Compound & Symmetry & Case & Method & Remark & Result \\
\hline
Ta (tantalum) & Im-3m & randomly distributed substitutional Hf on Ta sites, 12.0 defects per 100 lattice sites & r2SCAN on PBEsol geometries & - & approximate relative contribution of tantalum to the PDOS at EF 90 %; approximate relative contribution of hafnium to the PDOS at EF 10 % \\
NiAl (nickel monoaluminide) & Pm-3m & randomly distributed substitutional Ga on Al sites, defect-to-lattice-site ratio 25.0:100, corresponding to 50% of the aluminum positions & r2SCAN on PBEsol geometries & - & approximate relative contribution of nickel to the PDOS at EF 84 %; approximate relative contribution of aluminum to the PDOS at EF 4 %; approximate relative contribution of gallium to the PDOS at EF 12 % \\
NiSi (nickel monosilicide) & Pnma & randomly distributed substitutional Nb on Ni sites, defect-to-lattice-site ratio 12.0:100, corresponding to 24% of the nickel positions & r2SCAN on PBEsol geometries & the lattice partly rebuilt itself on relaxing; a cell changed shape, which a film might not allow; not fully relaxed & approximate relative contribution of nickel to the PDOS at EF 56 %; approximate relative contribution of silicon to the PDOS at EF 14 %; approximate relative contribution of niobium to the PDOS at EF 30 % \\